Computed values

tetragonal zircon BiVO4 (I41/amd), Re substituting for V, 1 in 6 / DD-PBE0 / calculated widest gap near the Fermi level 2.035 eV / calculated gap between filled and empty levels 1.468 eV / net spin moment of the cell 2 μB
Ca2CuO3 (No. 71), substitutional Te impurity at the Cu site, 1 out of 5 / DFT (r2SCAN) / density of states within about 0.4 eV of the Fermi level 0.134 states/eV per atom
MgCd2Hg2Te5 (Imm2), (010) surface, 4.6 Å film / hybrid DFT (HSE06) / calculated smallest direct gap 2.296 eV
roquesite (CuInS2), substitutional Pt impurity at the Cu site, doped with 10% platinum / r2SCAN+SOC / calculated gap between filled and empty levels 0.000 eV
ordered GaAs0.5Sb0.5 (No. 4) / DFT (PBEsol) / density of states within about 0.4 eV of the Fermi level 0.390 states/eV per atom
WNi2 (P6/mmm), (10-10) surface, 14.0 Å film / AM05 / density of states within about 0.2 eV of the Fermi level 0.842 states/eV per atom
Sr2Rh4Ga3Sn (No. 115), neutral Sn-on-Ga antisite (5-fold site), 30-site supercell, all Δμ = 0 relative to the elemental phases / DFT (r2SCAN) / formation energy 0.1 eV
Zr3TaSe7Te (No. 8), sheet, 2-layer / rVV10 / density of states within about 0.2 eV of the Fermi level 0.375 states/eV per atom
ordered Fe5Ga0.5Al2.5 (No. 5) / HSEsol / density of states within about 0.4 eV of the Fermi level 0.328 states/eV per atom / spin polarisation near the Fermi level -47.68 % / largest spin moment on one atom 2.880 μB
V3Mo3Al (100) (No. 2), 10.2 Å thick film / DFT (PBEsol) / work function 4.3 eV
YSc4AlN6 (No. 47), substitutional Pb impurity at the Sc site (site 1 of 2), 1 out of 8 / DFT (LDA) (remark: doubtful: it includes the strain energy of another functional's geometry) / substitution energy 7.0 eV
MoRh4 (No. 139) / r2SCAN+rVV10 / volume 14 Å³/atom
MgCd6Te7 (No. 8), substitutional Ga impurity at the Cd site (site 3 of 3), 1 out of 12 / DFT (PBEsol) (remark: doubtful: it relaxed to a cell whose proportions differ from the given one's by over 8%) / substitution energy 0.9 eV
Y2NbIr3 (P63/mmc), Hf substituting for Nb, 1 in 6 / r2SCAN+SOC / density of states within about 0.4 eV of the Fermi level 0.620 states/eV per atom
K2NiF4-type Ba2ZrO4 / hybrid DFT (HSE06) / calculated widest gap near the Fermi level 4.623 eV / calculated gap between filled and empty levels 4.623 eV
RhPd8 (110) (No. 139), 11.6 Å thick film / hybrid DFT (HSE06) / work function 5.1 eV
Ti5TaCo6 (010) (No. 65), 6.3 Å thick film / DFT (r2SCAN) (remark: doubtful) / surface energy 2.3 J/m2
Au8In (100) (No. 12), 17.2 Å thick film / HSE12s (remark: doubtful: it includes the strain energy of another functional's geometry) / surface energy 0.9 J/m2
beta-B3Si, substitutional Tl impurity at the Si site (site 1 of 2), 1 out of 16 / r2SCAN+D3(BJ) (remark: doubtful: the cell isn't fully relaxed) / net spin moment of the cell 1 μB / largest spin moment on one atom 0.128 μB
Sr4AuN2I (No. 166), substitutional Se impurity at the I site, 1 out of 4 / HSE03 / calculated widest gap near the Fermi level 1.070 eV / calculated gap between filled and empty levels 0.000 eV / net spin moment of the cell 1 μB / largest spin moment on one atom 0.303 μB
YPtAg (010) (No. 63), 19.0 Å thick film / DFT (r2SCAN) / density of states within about 0.2 eV of the Fermi level 0.417 states/eV per atom
CsRu2As2 (No. 139) / BEEF-vdW / volume 25 Å³/atom
MgAg8Sn2 (110) (No. 12), 3.9 Å thick film / hybrid DFT (HSE06) (remark: doubtful: it includes the strain energy of another functional's geometry) / surface energy 0.8 J/m2
ZrAuAl2, (001) film, about 13 Å thick, orientation given in the ordered crystal's axes, with gallium in place of the outermost aluminum / hybrid DFT (HSE06) / calculated band gap 0.0 eV